Computed values

Compound & Symmetry & Case & lab value & Theory & Remark & Result \\
\hline
Be1 Co3 Si2 & P-3m1 & - & - & PBE & - & calculated VBM–CBM gap 0.00 eV \\
Be1 S2 Zn1 & I-42d & P on the S site & - & the study of a defect (r2SCAN+rVV10, against HSE06's band edges, with one trapped carrier's self-interaction removed) & - & defect formation energy at mid-gap under the most favorable growth conditions 0.80 eV \\
ordered Ni$_2$Ge$_{0.5}$Si$_{0.5}$ & Pmn2$_1$ & - & - & r²SCAN & - & formation enthalpy -0.39 eV/atom \\
Cs2Zr11NbTe8 & Cmmm & - & - & r²SCAN & - & V/N 30.6 Å³ per atom \\
Li2 Sb1 Zn1 & Fm-3m & - & - & r²SCAN & - & magnetic moment 0.00 μ_B/atom \\
Mg1 Na1 O4 Sb1 & Pc & - & - & r²SCAN & - & V/N 13.2 Å³ per atom \\
HfO2: monoclinic HfO2 with 2 C and 1 N added, and 1 O removed, in charge state +1, structure 8991c7 & - & - & - & our DFT code (PBEsol) & - & ΔE vs. initial structure -1.54 eV \\
Al2O3: α-Al2O3 with 1 C, 1 Mg and 2 H added, and 2 Al removed, in charge state +2, structure 6c7ba2 & - & - & - & our DFT code (PBEsol) & - & ΔE vs. initial structure -0.34 eV \\
Ga1 Li1 N4 Si2 & Pm & - & - & r²SCAN & - & formation enthalpy -1.04 eV/atom \\
I3 Te1 Tl5(011) surface & P1 & - & - & r2SCAN+rVV10 & - & semilocal ionization energy 5.09 eV; electron affinity at the semilocal level 3.51 eV \\
Eu1 Mg2 N2 & P-3m1 & - & - & r²SCAN & - & formation enthalpy -0.92 eV/atom \\
Al2 C2 Zr1 & P6$_3$/mmc & - & - & r²SCAN & - & formation enthalpy -0.43 eV/atom \\
1.15 µm of Al2Ga2As3P, doped to 1e15 cm⁻³ & - & - & - & VASP (mBJ) & an upper limit & base-10 logarithm of the tunnel current density at breakdown -20 A/cm² \\
Ge1 Rh3 Y2(01-12) surface & R-3m & - & - & r2SCAN+rVV10 & - & surface energy per unit area 1.82 J/m2 \\
CoSbS (cobalt sulfoantimonide) & P2$_1$/c & - & CoSbS (parastibite, orthorhombic, Pbca): density = 6.9 g/cm³ & r2SCAN+rVV10 & - & mass density 7.00 g/cm3; ΔE vs. competing phases 16 meV/atom; E$_{coh}$ 4.01 eV/atom; N(E$_F$) 0.05 per eV per atom \\
Pt3 Zn1 & P2/m & - & - & PBEsol & - & calculated VBM–CBM gap 0.00 eV \\
crystal of germanium grown at 550 °C with gallium impurities at a density of 10^20.3 cm⁻³ & - & - & - & HSE (25% exact exchange in Si, 33% in Ge) defect energies with mass action & - & log10 of the p-type carrier density in 1/cm³ 20.30 \\
Na3CaTaO5 & P-1 & - & - & r²SCAN & - & formation enthalpy -2.66 eV/atom \\
arsenic-doped ZnTe with a dopant concentration of 10^17.5 cm⁻³, grown at 500 °C and anion share 0 & - & - & - & VASP (PBEsol with hybrid band edges) & in holes, at the solubility limit & log10 of the doping limit in cm⁻³ 18.05 \\
Ge1 Ir1 La1(001) surface & P4/nmm & - & - & r2SCAN+rVV10 & - & workfunction 2.41 eV \\
Zr2Sn & I4/mmm & - & - & r²SCAN & - & magnetic moment 0.00 μ_B/atom \\
strained Re/Ni$_1$/Co$_2$/Pt$_1$/Pd$_1$ stack (ε = −1%) & - & - & - & PBEsol & - & strain energy of the magnetic and capping layers 2.01 J/m2 \\
Np1 O1 Se1 & P4/nmm & - & - & r²SCAN & - & surface energy weighted by Wulff facet area fractions 0.60 J/m2; largest {hkl} Wulff area fraction 62 %; elongation of the Wulff shape 1 \\
CaLaCu4 & P6/mmm & - & - & r²SCAN & - & calculated VBM–CBM gap 0.00 eV \\
half-Heusler ZrRhBi(110) surface & - & - & - & r2SCAN+rVV10 & - & semilocal ionization energy 4.23 eV; electron affinity at the semilocal level 3.08 eV \\
B1 Be3 N3 & P6$_3$ & - & - & r2SCAN+rVV10 & - & mass density 2.69 g/cm3; ΔE vs. competing phases 205 meV/atom; E$_{coh}$ 5.72 eV/atom \\
Cd2 Ga2 S5(101) surface & C2 & - & - & HSE06, with the vacuum from r2SCAN+rVV10 & - & HSE06 ionization potential 7.07 eV; E$_{vac}$ − E$_{CBM}$ (HSE06, most stable face) 4.11 eV \\
Ba2 C6 Cs2 Mg3 O18 & R-3 & - & - & HSE06+D3 & - & V/N 13.2 Å³ per atom \\
GeRuSe & Pbca & - & - & r2SCAN+rVV10 & - & V/N 17.4 Å³ per atom \\
As1 Ir2 P2 Rh4 & I4mm & - & - & PBEsol & - & mass density 11.99 g/cm3; N(E$_F$) 0.31 per eV per atom \\
B2 ScCu(111) surface & - & - & - & r²SCAN & - & workfunction 3.14 eV \\
Dy1 Ir1 Si3 & I4mm & - & - & r²SCAN & 4f levels left out & calculated VBM–CBM gap 0.00 eV \\